Within SevenNet-0 (machine-learned potential), the (001) face of cubic ReSTe (F-43m, No. 216) (film 10.0 angstroms in thickness) is found to have a surface energy of 0.25 J/m2.
Within DFT (r2SCAN), fluorite-type cobalt disilicide is found to have a formation energy of -0.41 eV/atom. Measurements on CoSi2 (Fm-3m) find a formation enthalpy of -24.6 kcal/mol (298 K).
Sn3SiGe2O12 (P2) was studied in DFT (r2SCAN), where its volume equals 16.0 Å³/atom.
Within DFT (r2SCAN), the (110) face of cubic Na2PtH6 (Fm-3m, No. 225) (film 7.7 angstroms in thickness) is found to have a surface energy of 0.32 J/m2.
Within DFT (LDA), the (110) face of monoclinic Ni3Sn4 (C2/m, No. 12) (film 3.9 angstroms in thickness) is found to have a work function of 4.59 eV.
Zn at the Cu position (ZnCu) in monoclinic copper indium oxide (CuInO2) (C2/m, No. 12) (+0.75% (11-20) epitaxial strain, dopant fraction 1/9) was studied in DFT (PBE), where its calculated gap between filled and empty levels equals 0.000 eV.
trigonal zinc silicon nitride (ZnSiN2) (P3m1, No. 156) was studied in HSE06@PBE, where its calculated smallest direct gap equals 2.251 eV.
Within r2SCAN+rVV10, P at the Se position (PSe) in a sheet of HfZr2Se6 (1 in every 24 substituted) is found to have a calculated widest gap near the Fermi level of 0.612 eV and a calculated gap between filled and empty levels of 0.000 eV.